Task: estimate the r²SCAN+rVV10 result for trisilylamine adsorbed on bare Cu2O(111) (coverage 0.81 per nm², intact) (remark: partly dissociated, with a bond stretched by over 18%; the surface is metastable, as it has a lower form; at best metastable, as a reacted form is lower in r2SCAN+rVV10).
Answer: Bader charge on the adsorbate (net, positive for electron loss) 0.51 e and E_vac(after adsorption) − E_vac(before adsorption) -0.55 eV

Q: What does rev-vdW-DF2 give for Co(cyclo[CCHCHCHCH]) adsorbed on Si-terminated CoSi2(111)?
A: The Bader charge on the adsorbate (net) is -0.58 e, the ΔWF on adsorption, 1.12 nm² per adsorbate is -0.86 eV and the highest harmonic vibrational frequency of the adsorbate is 3144 cm^-1.

Task: estimate the rev-vdW-DF2 result for c-CCCH(O)CHCHCH/Rh(211).
Answer: Bader charge on the adsorbate (net) -0.89 e, ΔWF on adsorption, 1.07 nm² per adsorbate -0.61 eV and highest harmonic vibrational frequency of the adsorbate 3058 cm^-1

Q: What does rev-vdW-DF2 give for BNB adsorbed on Ir(211)?
A: The Bader charge on the adsorbate (net) is 0.21 e, the ΔWF on adsorption, 1.09 nm² per adsorbate is 0.10 eV and the highest harmonic vibrational frequency of the adsorbate is 1167 cm^-1.

Task: estimate the rev-vdW-DF2 result for CHCHC adsorbed on Al-terminated Al3Ta(110).
Answer: Bader charge on the adsorbate (net) -2.74 e, ΔWF on adsorption, 1.4 nm² per adsorbate 0.03 eV and highest harmonic vibrational frequency of the adsorbate 2959 cm^-1

Task: estimate the r²SCAN+rVV10 result for benzaldehyde adsorbed on TiN(111), with a full layer of O in the places of the next N, and H on one O in three (coverage 1.08 per nm², intact) (remark: an idealized termination; a bond of the surface opens).
Answer: Bader charge on the adsorbate (net, positive for electron loss) -0.86 e and work function shift upon adsorption 0.76 eV

Q: What does r²SCAN+rVV10 give for SiMe2(NMe2)2 adsorbed on hydroxylated anatase TiO2(001), with 4.7 terminal OH per nm² (coverage 0.78 per nm², intact) (remark: the real surface's reconstruction is left out; at best metastable, as a reacted form is lower in r2SCAN+rVV10)?
A: The Bader charge on the adsorbate (net, positive for electron loss) is 0.15 e and the E_vac(after adsorption) − E_vac(before adsorption) is -0.78 eV.

Q: What does r²SCAN+rVV10 give for O2 on an amorphous InGaZnO4 film surface with [OH] = 6.9 nm⁻² (coverage 0.86 per nm², intact) (remark: one small patch, and a learned potential made the glass; the surface is metastable, as it has a lower form)?
A: The Bader charge on the adsorbate (net, positive for electron loss) is -0.04 e, the E_vac(after adsorption) − E_vac(before adsorption) is 0.07 eV and the size of the Hirshfeld-partitioned spin moment on the adsorbed species is 1.95 Bohr magnetons.

Task: estimate the rev-vdW-DF2 result for CH3NCH/Mo3Si(110) (Si-terminated).
Answer: Bader charge on the adsorbate (net) -1.36 e, ΔWF on adsorption, 1.35 nm² per adsorbate -0.40 eV and highest harmonic vibrational frequency of the adsorbate 3012 cm^-1

Task: estimate the rev-vdW-DF2 result for BHBr adsorbed on the Mo (321) facet (remark: some starts fell apart, so it may be short-lived).
Answer: Bader charge on the adsorbate (net) -0.82 e, ΔWF on adsorption, 1.11 nm² per adsorbate -0.07 eV and highest harmonic vibrational frequency of the adsorbate 2065 cm^-1

Task: estimate the r²SCAN+rVV10 result for HfCl4 adsorbed on bare WC(0001), ending in W (coverage 1.14 per nm², intact) (remark: partly dissociated, with a bond stretched by over 18%; at best metastable, as a reacted form is lower in r2SCAN+rVV10).
Answer: Bader charge on the adsorbate (net, positive for electron loss) -0.70 e and work function shift upon adsorption -0.40 eV

Q: What does rev-vdW-DF2 give for a single H atom bound to the Al/Ni-terminated NiAl(110) slab already bearing 7.5 Cl adatoms per nm² (0.94 nm² cell)?
A: The Bader charge on the adsorbate (net) is -0.41 e, the adsorbate-induced work function change is -0.01 eV and the highest harmonic vibrational frequency of the adsorbate is 1594 cm^-1.